r2SCAN+rVV10 run on bare zinc-blende ZnS(110), etch step (*Br)(*SH)2ZnBr → the surface without it + ZnBr2(g) (ZnBr2 leaving; once the site has reacted with 2 HBr), 1.22 nm² cell (remark: not checked against measurements) finished: ΔE to the separated products = 1.26 eV
LAK on r2SCAN geometries run on amorphous In-Ga-Zn oxide (In:Ga:Zn = 5:1:6), O atom (bonded to 1 Ga and 2 Zn at 1.79 to 1.97 Å), defect-free, quenched sample 6 (remark: such values missed their lab check; a learned potential made the glass) finished: nuclear quadrupole coupling constant C_Q of ¹⁷O = 4.05 MHz